Simulation summary

We ran DD-PBE0 on HSE06 geometries on La(Hf)-Ta(Hf) in hafnia [Pca21] (charge +1, spin 1/2, about C1 symmetry, nucleus: Hf with 7 O at 2.00 to 2.32 Å, 2.08 Å from the atom with the most spin) (remark: a lower, rearranged state exists; the electron may be partly the host's own) and found that its net spin within the atom's Voronoi cell is -0.011 electrons. When S(C)-F(i) in 4H-silicon carbide [P63mc] (4H polytype, charge 0, spin 1/2, on the hexagonal site of C, about Cs symmetry, nucleus: Si with 3 C at 1.84 to 1.85 Å and 1 S at 2.16 Å, with the most spin) is calculated with HSE06 (remark: probably depends on the cell's size), the net spin within the atom's Voronoi cell is 0.181 electrons, the net s-electron spin within the atom's projector augmented-wave sphere is 0.006 electrons, the p-orbital spin population in the atom's PAW sphere is 0.059 electrons and the d contribution to the site's PAW-sphere spin magnetisation is 0.017 electrons.